- pristine (100) facet of Cu, ordered monolayer of the carboxylic acid C5H10O2 (R-COOH → RCOO* + ½ H2, R = butyl), areal density 4.51 nm⁻², 2-molecule supercell: rev-vdW-DF2 number of gauche defects in the tails 0 per cell, mean number of adsorbate–substrate bonds 3 per molecule, mean bond length between adsorbate O and surface Cu 2.10 Å